HSE06 gives Os on Al's site in wurtzite AlN [P63mc] (charge -2, spin 3/2, about C3v symmetry, nucleus: N with 4 Al at 1.87 to 1.91 Å, 3.51 Å from the atom with the most spin, mean of 6 alike) an isotropic part of the nitrogen-14 hyperfine tensor of 1.54 MHz, a ¹⁴N anisotropic hyperfine constant b (A∥ = a + 2b) of 0.29 MHz, an e²Qq/h (¹⁴N) of -0.09 MHz, an atomic spin population (Voronoi partitioning) of 0.020 electrons, a spin-up minus spin-down s occupation in the atom's PAW sphere of 0.002 electrons and a net p-electron spin within the atom's projector augmented-wave sphere of 0.008 electrons.

HSE06 predicts that Zn on B's site in BN [F-43m] (charge 0, spin 1/2, about C3v symmetry, nucleus: N with 3 B at 1.50 to 1.53 Å and 1 Zn at 1.81 Å, 2.96 Å from the atom with the most spin, mean of 3 alike) has an isotropic part of the nitrogen-14 hyperfine tensor of 1.37 MHz, a ¹⁴N anisotropic hyperfine constant b (A∥ = a + 2b) of 3.07 MHz, an e²Qq/h (¹⁴N) of -1.76 MHz, an EFG asymmetry parameter η of 0.26, an atomic spin population (Voronoi partitioning) of 0.048 electrons and a spin-up minus spin-down s occupation in the atom's PAW sphere of 0.001 electrons.